PtTa2O7 [C2/c], neutral O vacancy, O-rich
functional: DFT (r2SCAN)
ΔEf: 3.1 eV

yttrium thorium boride Y7ThB16 [P6/mmm]
functional: DFT (r2SCAN)
formation energy from the elements: -0.6 eV atom⁻¹

Sb4Se3 [R-3m]
functional: r2SCAN+rVV10
atomic volume: 28 Å³ per atom

BSe(0001) [P63mc]
functional: r2SCAN+rVV10
ionisation potential from a semi-local functional: 4.77 eV
EA (semi-local DFT): 2.89 eV

Hf4Tl2GaN2 [P-6m2]
functional: DFT (r2SCAN)
bulk modulus B: 128 GPa

Y3Sb5O12 [P4mm]
functional: DFT (r2SCAN)
density: 5.88 g/cm3
energy relative to competing phases: 131 meV/atom
energy of cohesion: 5.24 eV atom⁻¹

LiBC [P63/mmc]
functional: DFT (r2SCAN)
density: 2.17 g/cm3
energy relative to competing phases: -87 meV/atom
energy of cohesion: 5.58 eV atom⁻¹

molybdenum oxide Mo4O7 [P-1]
functional: DFT (r2SCAN)
density: 6.95 g/cm3
energy relative to competing phases: 0 meV/atom
energy of cohesion: 5.87 eV atom⁻¹
density of states at the Fermi energy: 0.04 per eV per atom

Sr3Ga2As2S2 [R-3m], neutral vacancy on the S sublattice (V_S)
functional: DFT (r2SCAN)
change in total cell magnetization due to one vacancy: 0.00 Bohr magnetons

titanium aluminum tin nitride Ti4AlSn2N2 [P-6m2]
functional: DFT (r2SCAN)
formation energy from the elements: -1.0 eV atom⁻¹

Cu2HfO3 [Cm]
functional: hybrid DFT (HSE06)
atomic volume: 14 Å³ per atom

Re2MnB6 [Cmcm]
functional: DFT (r2SCAN)
net magnetic moment μ: 0.0 μB per atom

Sb4Te2Se [R-3m]
functional: r2SCAN+rVV10
density: 6.28 g/cm3
energy relative to competing phases: 4 meV/atom
energy of cohesion: 2.83 eV atom⁻¹
density of states at the Fermi energy: 0.04 per eV per atom

zinc gold hafnium oxide Zn12AuHf11O36 [P1]
functional: hybrid DFT (HSE06)
atomic volume: 12 Å³ per atom

HfO2 [Pca21], (210) surface
functional: DFT (r2SCAN)
E_surf: 1.6 J/m^2

Re3N [Cmcm]
functional: a learned potential, on a structure that the potential relaxed and DFT didn't
equilibrium volume V0 from ML force field relaxation only (no DFT relaxation): 12.35 Å³ per atom
ΔEf with both energy and relaxation from an ML potential instead of DFT: 0.322 eV atom⁻¹
MLIP energy above competing phases (MLIP-relaxed structure, no DFT relaxation): 339 meV/atom

Ir2Au2Be3 intermetallic [I4/mmm]
functional: DFT (r2SCAN)
net magnetic moment μ: 0.0 μB per atom

EuAl3 [P63/mmc], (0001) surface
functional: DFT (r2SCAN)
electron work function: 2.6 eV

ScRh2Sn [I4/mmm]
functional: DFT (r2SCAN)
formation energy from the elements: -0.9 eV atom⁻¹

aluminum vanadium oxide Al3VO6 [R-3]
functional: DFT (r2SCAN)
formation energy from the elements: -3.1 eV atom⁻¹

strontium magnesium phosphide SrMg2P2 [P-3m1]
functional: DFT (r2SCAN)
bulk modulus B: 58 GPa

Hg6Cd11SnSe6S12 [P1], (011) surface
functional: r2SCAN+rVV10
E_surf: 0.3 J/m^2

NaCo3Ge4 [R-3m]
functional: DFT (r2SCAN)
atomic volume: 16 Å³ per atom

magnesium iridium telluride Mg2Ir3Te6 [P-31m]
functional: DFT-PBEsol
atomic volume: 23 Å³ per atom

Ba2Y3O6 [C2/m]
functional: a learned potential, on a structure that the potential relaxed and DFT didn't
equilibrium volume V0 from ML force field relaxation only (no DFT relaxation): 17.49 Å³ per atom
ΔEf with both energy and relaxation from an ML potential instead of DFT: -3.390 eV atom⁻¹
MLIP energy above competing phases (MLIP-relaxed structure, no DFT relaxation): 150 meV/atom

magnesium chromium oxide Mg3Cr2O8 [Cmce]
functional: r2SCAN+U
largest site-resolved magnetic moment: 0.85 Bohr magnetons
saturation magnetic polarisation Js: 0.16 T
FM stabilisation energy against the most favourable competing order: 5 meV per magnetic atom

GdAsO4 [P4/nbm]
functional: a search for hops corrected in HSE06 (with a learned potential, which alone relaxed some or all structures)
HSE06 diffusion barrier for interstitial hydrogen along the most favourable path: 1.09 eV

Ca4HfC9 [Im-3m]
functional: r2SCAN, with faces that a learned potential relaxed and DFT didn't
E_form of a 5 nm particle from MLFF-relaxed slabs not re-relaxed in DFT: -0.119 eV atom⁻¹

strontium palladium oxide Sr2PdO3 [Immm]
functional: r2SCAN+rVV10
density: 6.13 g/cm3
energy relative to competing phases: -39 meV/atom
energy of cohesion: 5.15 eV atom⁻¹
expt.: density = 6.06 g/cm³ (X-ray density, X-ray powder diffraction)

Hf35TlSn3GeC28Sb10 [R3]
functional: DFT (r2SCAN)
density: 10.05 g/cm3
energy relative to competing phases: 24 meV/atom
energy of cohesion: 7.00 eV atom⁻¹
density of states at the Fermi energy: 0.17 per eV per atom

Zn8GaGe7N16 [P1]
functional: DFT (r2SCAN)
density: 6.04 g/cm3
energy relative to competing phases: 40 meV/atom
energy of cohesion: 4.00 eV atom⁻¹
density of states at the Fermi energy: 0.24 per eV per atom

LaBi4CrV5W3O32 [P1]
functional: r2SCAN+rVV10
shear modulus: 45 GPa
E: 109 GPa